DFT results

At the HISS level, monoclinic RaS2 [C2/c] shows an incompressibility of 36 GPa.

According to r2SCAN meta-GGA, orthorhombic Au2GeSiS4 [Fmm2] (on the lattice of Ag2GeSiS4) (remark: without LO-TO splitting) has a highest optical phonon frequency at Γ of 506 cm^-1.